Calculated properties

Si(111), with one H on each top Si atom, etch step (*Si)Si(OH)3 + H2O(g) → *SiH + Si(OH)4(g) (H2O breaking the last Si-Si back bond; once the site has reacted with 2 H2O), 1.15 nm² cell by RPBE//r2SCAN+rVV10 (remark: r2SCAN+rVV10 missed its lab check on barriers; may include the relief of strain in an etched pit) -> backward barrier from the surface-bound products 2.81 eV
gas-phase dissociative electron attachment e⁻ + WCl5(OiPr) → WCl4(OiPr) + Cl⁻ by ωB97M-V//ωB97X-D3(BJ) (remark: not checked against measurements; far from the other functionals) -> thermochemical reaction threshold ΔE(0 K) -1.53 eV
intermediate in the aqueous cleavage of the Si-Si bond of Si(OH)3-SiH3 (a cluster model of silicon) by water, 6 further explicit waters, in pure water, associative path; at this point: adduct by ωB97M-V/SMD//B3LYP-D4 -> bond order (Wiberg) of the Si–Si linkage to the departing fragment 0.86, IAO partial charge of the central Si 1.53 e, intrinsic atomic orbital (IAO) charge of the departing silicon 0.24 e
4H-SiC (P63mc) with In on 2.08% of the C sites (1.0×10²¹ cm⁻³), periodic array of neutral dopants, site beside 4 Si (hexagonal), at the undoped r2SCAN lattice, site symmetry 3m, no spin-orbit coupling by r²SCAN (remark: not checked against measurements; another form is close in energy, and other methods may prefer it) -> ΔE on doping of the lowest split CBM level (minority spin) -0.147 eV, spectral weight, lowest split CBM level (minority spin) 23 %, doping-induced conduction-band-edge shift ΔE<sub>c</sub> for the second-lowest split component (minority spin) 0.082 eV, share of the conduction-band-edge spectral weight in its second-lowest split component (minority spin) 69 %
reaction step from Al(CH<sub>3</sub>)<sub>3</sub>I* and MoO<sub>2</sub>I* to Al(CH<sub>3</sub>)<sub>2</sub>I* and MoO<sub>2</sub>(CH<sub>3</sub>)I* on the Mo(110) facet by harmonic transition-state theory on rev-vdW-DF2 (remark: this method missed its lab check on barriers; an adsorbate has partly split; a pose with a barely broken bond is lower; a bond is so stretched that an adsorbate may be little more than its pieces; close to its periodic image, so may depend on the cell's size; the path may rise further; the barrier may be far too high, as the path may not begin at the reactant's lowest pose; only an estimate, as no saddle converged; a reactant or product has no intact minimum) -> log₁₀(k<sub>1</sub>/s⁻¹), forward step, per site with θ = 1 for each adsorbed reactant, T = 200 °C 8.5, log₁₀(k<sub>1</sub>/s⁻¹), forward step, per site with θ = 1 for each adsorbed reactant, T = 300 °C 9.1, log₁₀(k<sub>1</sub>/s⁻¹), forward step, per site with θ = 1 for each adsorbed reactant, T = 400 °C 9.4
one Rh atom on a free-standing octahedral (1T) HfSe<sub>2</sub> monolayer missing one Se atom from its upper face by r2SCAN+rVV10 (remark: not checked against measurements; may not be converged; leaving the opening costs more) -> E<sub>a</sub> for penetration of the sheet from above, from the landing site 0.88 eV, bottom-to-top penetration barrier (E<sub>b</sub>) from the as-landed adsorbed state 0.80 eV
amorphous phase of In-Ga-Zn-O with 3:1:1 cation stoichiometry, Zn atom (bonded to 4 O; 2.66 Å from the defect) at interstitial H (charge -1; as a hydroxyl; nearest metals In at 2.5 Å, Zn at 2.7 Å, In at 2.7 Å, In at 2.8 Å and Zn at 3.1 Å) by LAK on r2SCAN geometries (remark: such values missed their lab check; a learned potential made the glass; it may ionize in a larger cell; metals trap two of the electrons, and in HSE06 such forms are almost never as stable as charge +1) -> ⁶⁷Zn C_Q 22.1 MHz
F–Zr pair (neutral atoms, isolated), lowest electronic state found, head-on collision, by centre-of-mass energy by scalar-relativistic ωB97M-V (remark: not checked against measurements) -> distance of closest approach at 1 eV 1.380 Å, distance of closest approach at 3 eV 1.340 Å, distance of closest approach at 10 eV 1.238 Å, distance of closest approach at 30 eV 1.076 Å, distance of closest approach at 100 eV 0.856 Å, distance of closest approach at 300 eV 0.661 Å
InGaZnO<sub>4</sub> (indium gallium zinc oxide) in P2/m, defect pair of a substitutional nitrogen impurity at the oxygen site and the oxygen vacancy, with its cations ordered, in its lowest form at each charge by r²SCAN (remark: the pair may not be bound; the supercell may bias an open shell's anisotropy; not checked against measurements) -> lowest principal value of the defect elastic dipole, q = +2, Fermi energy at the valence-band maximum (expansion positive) 2.6 eV, median eigenvalue of P<sub>ij</sub> for q = +2 and E<sub>F</sub> = E<sub>v</sub> (positive = lattice expansion) 5.3 eV, largest principal value of the elastic dipole tensor in charge state +2 with the Fermi level at the VBM (positive for lattice expansion) 10.7 eV
RhSi (rhodium silicide) in Pnma, random vacancies on the Rh sublattice, 3.0 per 100 lattice sites, or 6% of the Rh sites by GGA-PBEsol -> RMS atomic displacement from lattice sites 0.06 Å, largest principal strain against the perfect crystal at equal volume (in any cell, uncertain by up to 2 points) 1.5 %
clean iridium (111) surface, ordered monolayer of the thiol C18H38S (R-SH → RS* + ½ H2, R = octadecyl), 5.24 molecules per nm², 1 per cell by r2SCAN+rVV10 on rev-vdW-DF2 geometries (remark: not checked against measurements) -> bare-surface work function Φ<sub>0</sub> 5.64 eV
adsorbate-free W(110) against non-crystalline Si<sub>3</sub>N<sub>4</sub> with 4.3 NH<sub>2</sub> and 4.3 NH per square nanometre, initial uptake of HfCl4 after the inhibitor p-toluidine (100 Pa; a full layer wherever it stays), precursor at 10 Pa by transition-state theory on optB88-vdW//r2SCAN+rVV10 (no better than guessing on published processes) (remark: r2SCAN+rVV10 missed its lab check on sticking probabilities; first steps on ideal surfaces, not a film's selectivity; one patch of a glass that a learned potential made; the limits are for a further step that takes 1 s or no time; the slab has a lower form; this approach missed its lab check on selectivity; uptake on Si3N4 may be too high) -> lower limit of log10 r<sub>uptake</sub>(W(110)) − log10 r<sub>uptake</sub>(Si<sub>3</sub>N<sub>4</sub>) at 150 °C -10.9, lower limit of log10 r<sub>uptake</sub>(W(110)) − log10 r<sub>uptake</sub>(Si<sub>3</sub>N<sub>4</sub>) at 250 °C -9.8, lower limit of log10 r<sub>uptake</sub>(W(110)) − log10 r<sub>uptake</sub>(Si<sub>3</sub>N<sub>4</sub>) at 350 °C -9.1, upper bound on log10 of the uptake-rate ratio, W(110) to Si<sub>3</sub>N<sub>4</sub>, at 150 °C 0.0, upper bound on log10 of the uptake-rate ratio, W(110) to Si<sub>3</sub>N<sub>4</sub>, at 250 °C -4.4, upper bound on log10 of the uptake-rate ratio, W(110) to Si<sub>3</sub>N<sub>4</sub>, at 350 °C -4.5
HfZrO4 in Pc, Al on Zr's site, polar orthorhombic phase, Hf and Zr in alternate (001) planes, charge +1, spin 1, about C1 symmetry, nucleus: Zr with 7 O at 2.00 to 2.51 Å, 2.51 Å from the atom with the most spin by HSE06 (remark: a lower, rearranged state exists; the isotropic part lacks core polarization) -> ⁹¹Zr anisotropic hyperfine coupling constant b (A∥ = a + 2b) -0.13 MHz
AlSb in F-43m, Sn on Al's site by DD-RSH-CAM (remark: a lower state may be missing; a further charge may be stable; this method missed its lab check) -> highest stable charge q 1 e, lowest stable charge state -1 e
wz-AlN:Ca,Hf with 8.33% Ca and 8.33% Hf as percentages of all cation sites, (0001) film at +1% biaxial strain, one quasi-random Al40Ca4Hf4N48 cell by HSE06 on r2SCAN+rVV10 geometries (remark: this method missed its lab check) -> calculated band gap (counting any defect levels) 3.71 eV
V_O in an Mo(110)/m-HfO<sub>2</sub>(010)/Mo(110) stack with 5.6 extra O atoms per nm², 7.3 Å from the electrode's outer plane at interface 2, in the monoclinic HfO2, at a site bonded to 3 Hf, 9.4×10¹³ per cm² by LAK (remark: one site in one model; another charge is nearly as low) -> defect charge q for the Fermi level at that of the electrode 0.00 e, ΔN<sub>Bader</sub> of the electrode due to the defect (positive for electrons gained) 0.01
NH(a) → H(a) + N(a) dissociation step on the Ru(10-11) facet by r2SCAN+rVV10//rev-vdW-DF2 (remark: not checked against measurements) -> ΔE of reaction with adsorbates at infinite separation -0.09 eV
amorphous phase of In-Ga-Zn-O with 4:2:3 cation stoichiometry, In atom (bonded to 4 O and 2 H; to 5 O without the defect; 1.86 Å from the defect) at an O vacancy holding two H (charge 0; as two H on metals; the missing O was bonded to 3 In; nearest metals In at 2.0 Å, In at 2.2 Å, In at 2.3 Å, Ga at 3.0 Å and Zn at 3.1 Å) by LAK on r2SCAN geometries (remark: such values missed their lab check, which had only other elements; a learned potential made the glass; the sign means little, as η is near 1) -> ¹¹⁵In NQCC (C_Q) 126 MHz
Sc(cyclo[C(CH2)CHCHCHCH]) adsorbed on Al/Sc-terminated Al3Sc(111) precovered with 12.1 N per nm², 1.16 nm² cell by rev-vdW-DF2 (remark: this method missed its lab check on clean surfaces; the surface itself rearranges; the layer rearranges into a lower form than its reference; may include a further rebuilding of the surface) -> formation energy with Sc(s), CH<sub>4</sub>(g) and H<sub>2</sub>(g) as reference states 2.45 eV, change in adsorption energy relative to the clean surface (positive = weaker binding) -2.17 eV
a Si dangling bond (backed by two Si and one O) near the interface of HfO2/SiO2 on Si(001), 0.5 Å into the Si from interface 4, the lower (001) face of Si against SiO2, total charge 0, reaction: Si• + H2O → Si-OH + H by r²SCAN (remark: one path at one site in one model; the released atom ends up bonded, not free; not checked against measurements) -> E<sub>a</sub>,fwd 1.41 eV, back-reaction barrier, E<sub>b</sub>,rev 1.59 eV, reaction energy (negative = exothermic) -0.18 eV
a single Ru adatom on Ta(110) with Zn in a quarter of its top layer by GGA-PBEsol (remark: the same calculation in r2SCAN+rVV10 missed its lab check on metal adatoms; the added element's arrangement is assumed) -> energy change on adsorbing an isolated atom on the surface (negative if bound) -7.494 eV
O dangling bond (one Al back-bond) near the a-Al<sub>2</sub>O<sub>3</sub>/1L-WSe<sub>2</sub> interface, 1.0 Å into the amorphous Al2O3 from interface 2 by HSE06+D3(BJ) (remark: one site in one model; one charge is only metastable; a nearby site is lower; a lower state of another sort isn't counted; the defect moves or rebonds away from this site; not converged with the cell's size; this method missed its lab check) -> energy separation from the monolayer WSe<sub>2</sub> VBM up to the (+1/-1) transition level -0.20 eV, transition level below conduction band of monolayer WSe2 (+1/-1) 1.95 eV, trap energy E<sub>T</sub> − E<sub>V</sub> for the +1/-1 transition, with respect to the a-Al<sub>2</sub>O<sub>3</sub> valence band 2.02 eV, energy from the +1/-1 transition level up to the amorphous Al<sub>2</sub>O<sub>3</sub> CBM 3.42 eV
substrate-free Hf<sub>0.5</sub>Zr<sub>0.5</sub>O<sub>2</sub> film with a thickness of 6 cation layers, cut parallel to the (100) plane of the polar Pca21 crystal, polar axis c, Hf and Zr in alternate planes, 1×2 cell, bare, doped with 1 Ti for Hf per 51 Å² cell, dopants in the second cation layer at the face with the lower vacuum level before doping by r2SCAN+rVV10 (remark: not checked against measurements) -> doping reaction energy (reactant: rutile TiO<sub>2</sub>, by-product: monoclinic HfO<sub>2</sub>) -0.003 eV per Ti, doping-induced shift in the vacuum-level offset (high-E<sub>vac</sub> side minus low-E<sub>vac</sub> side, as assigned before doping) -0.04 eV
substrate-free HfO<sub>2</sub> film with a thickness of 6 cation layers, cut parallel to the (001) plane of the polar Pca21 crystal, polar axis c, 1×2 cell, with 2 × (OH⁻ added on the positive face and H⁺ added on the negative face), doped with 1 Mg for Hf and 1 O vacancy per 52 Å² cell, dopants in the outermost cation layer at the polarization's positive face by one-shot HSE06 on r2SCAN+rVV10 orbitals and geometries (remark: not checked against measurements) -> solution energy (taking up rock-salt MgO and giving off monoclinic HfO2) 0.198 eV per Mg